Fe15Ir in Pm-3m / r2SCAN meta-GGA / V/N 12 Å3/atom
Li6O(PO4)Br in F-43m, cubic / HSE06 hybrid DFT / calculated band gap 7.1 eV
LuGa(BO3)2 in R-3 / HSE06 hybrid DFT / calculated band gap 6.9 eV
Ra3CaN2F2 in Cm, monoclinic / HSE06 hybrid DFT / calculated band gap 1.9 eV
In2BiAs in I-42d, tetragonal, (110) surface plane / r2SCAN meta-GGA / ionization potential (IP) 4.7 eV
Li2AgF5 in C2/m, monoclinic, (11-2) surface plane / r2SCAN meta-GGA (remark: perhaps lowered by a distortion) / specific surface energy 0.1 J m⁻²
CrB-type scandium monosilicide / r2SCAN meta-GGA / exothermicity of the H2 uptake reaction 0.51 eV per molecule / H2 uptake by weight in the first reaction step 2.76 %
cubic zirconium vanadate in Pa-3, cubic, (100) surface plane / r2SCAN+U / ionization potential (IP) 8.8 eV
Ca2NiAlO5 in Ima2, orthorhombic, (010) surface plane / r2SCAN meta-GGA / specific surface energy 1.5 J m⁻²
Cu7Be in Fm-3m, cubic / r2SCAN meta-GGA / volumetric mass density 8.50 g/cc / energy above the lowest-energy combination of other phases 35 meV per atom / cohesive energy of the solid 3.88 eV atom⁻¹ / DOS(EF) 0.32 per eV per atom
Ca2CrO4 in Pna21 / r2SCAN+U / energy by which the lowest altermagnetic ordering is favored over its best non-AM competitor -0.3 meV per magnetic atom
YBiTe3 in R3m, rhombohedral / r2SCAN+rVV10 / volumetric mass density 6.55 g/cc / energy above the lowest-energy combination of other phases 26 meV per atom / cohesive energy of the solid 3.83 eV atom⁻¹ [experiment: YBiTe3 (Bi2Te2S type, R-3m): density = 6.78 g/cm³ (directly measured density)]